Simulation summary

the formation of [CrF6]³⁻ and H2O from [CrF5(H2O)]²⁻ and F⁻ in aqueous solution was studied in ωB97M-V/C-PCM//B3LYP-D4 with no outer waters (remark: the same calculation in ωB97M-V/SMD missed its lab check), where its log stability constant (log₁₀ K) at 25 °C equals 5.8.
Within B2GP-PLYP-D3(BJ)//ωB97X-D3(BJ), the gas-phase dissociative ionization e⁻ + IMe → C4H5N2⁺ (SMILES C[N+]1=[C-][N]C=C1) + CH3 + 2 e⁻ (parent molecule: 1,3-dimethylimidazol-2-ylidene) (remark: this method's mean absolute error is over its lab check's limit) is found to have a 0 K thermochemical threshold energy of 11.72 eV.
Within r2SCAN+rVV10, adsorption system of SO2 on hydroxylated ZrO2(-111) (monoclinic phase), 4.5 bridging OH nm^-2 (non-dissociative adsorption, θ = 0.75 nm⁻²) (remark: a bond of the surface opens) is found to have a shortest O-Zr bond length between adsorbate and surface of 2.24 Å, a shortest S-O bond length between adsorbate and surface of 1.62 Å and a maximum change in S–O bond length upon adsorption of 0.084 Å.
Within LC-ωPBE-D3(BJ)/SMD//B3LYP-D4, the aqueous cleavage of the In-N bond of In(OH)2(H2O)-NH2 (a cluster model of InN) by water (3 further explicit waters, in pure water, hydrolysis) (remark: this method missed its lab check; includes the metal's uptake of water; the metal may hold too few waters) is found to have a ΔG of the reactant complex vs. separated reactants (25 °C) of 1.4 kJ mol⁻¹, a free energy change from the separate reactants to the In-N bond-breaking transition state at 25 °C of 42.7 kJ mol⁻¹ and a ΔGPC relative to isolated reactants (T = 25 °C) of 16.2 kJ mol⁻¹.
A Zn atom (bonded to 5 O at 1.98 to 2.26 Å) in a-InGaZnO4 cooled at a rate of 3 × 10¹² K/s (quenched, defect-free, sample ID 2) was studied in HSE06 on r2SCAN geometries (remark: such values missed their lab check; a learned potential made the glass), where its C_Q(⁶⁷Zn) equals 15.6 MHz.
The removal of one surface atom as H2O(g) on amorphous HfO2 with 6.7 OH per nm², after adsorbing 3.3 HF per nm² (1.20 nm² cell) was studied in rev-vdW-DF2//r2SCAN+rVV10 (remark: not checked against measurements; a rebuilt layer, which a real surface needn't reach; an upper bound; one patch of a glass that a learned potential made), where its ΔE_rem (minimum over sites found, any ligands supplied by the surface) equals 0.82 eV.
the reactant complex of the gas-phase reaction HfCpCl3 + Si(OCH3)(OSiH3)3 → Hf(OSi(OSiH3)3)CpCl2 + CH3Cl (singlet; second reactant: a molecular model of a methoxy group; surface modeled: silica) was studied in ωB97M-V//ωB97X-D3(BJ) (remark: not checked against measurements), where its ΔH(298 K) relative to separated reactants equals -75.4 kJ mol⁻¹.
Within rev-vdW-DF2, the reaction CH3CH2CH* → CH3CH2C* + H* on Al-terminated γ-TiAl(110) is found to have a stretched C-H bond length in the TS geometry (bond breaking) of 1.62 Å, an absolute value of the transition-state imaginary frequency, frozen slab of 932 1/cm, a net adsorbate charge at the transition state from Bader analysis of -1.98 e and a ΔZPE‡ (forward) of -0.15 eV.
The reaction GeH4(g) → GeH3* + H* (dissociative adsorption) at the two atoms of one dimer (bare Ge and bare Ge) on clean Si0.75Ge0.25(001)-2×1, strained to the lattice of Si (−1.0%) (2.36 nm² cell) was studied in r2SCAN+rVV10 (remark: one random arrangement of the alloy), where its TS distance between the two Ge atoms that become bonded equals 2.88 Å, its d(H–Ge) at the TS (bond formed) equals 1.64 Å, its R(Ge-H) in the transition-state geometry, bond broken equals 1.89 Å and its lower-bound estimate of the transition structure's imaginary frequency equals 322 1/cm.
The etch step (*Si)3Si• + HCl(g) → (*Si)3SiCl + H(g) (the dangling bond taking Cl from HCl) on Si(111):F with one F per top Si (surface unit cell of 1.15 nm²) was studied in r2SCAN+rVV10 (remark: this method missed its lab check on barriers; semilocal DFT tends to lower or remove radicals' barriers), where its forward activation barrier starting from the adsorbed reactant equals 0.79 eV, its energy of the TS referenced to the separated reactants equals 0.56 eV and its Ea,rev (from the adsorbed products) equals 0.20 eV.
YPt2Si2 in I4/mmm (r2SCAN structure) was studied in r2SCAN + spin-orbit coupling, where its average Fermi velocity equals 5.92 ×10⁵ m/s.
orthorhombic Mo1 Pt2 in Immm ((101) single crystal, in-plane transport perpendicular to [010], fully diffuse surface scattering (p = 0)) was studied in PBEsol + a Boltzmann size-effect model (remark: not checked against measurements; its bulk resistivity comes from a calculation that missed its lab check; the lattice has imaginary phonons at 295 K in one or more functionals), where its 295 K resistivity of a square nanowire, 5 nm × 5 nm cross-section equals 57.2 μΩ-cm, its 295 K resistivity of a square nanowire, 10 nm × 10 nm cross-section equals 39.9 μΩ-cm and its 295 K resistivity of a square nanowire, 20 nm × 20 nm cross-section equals 31.3 μΩ-cm.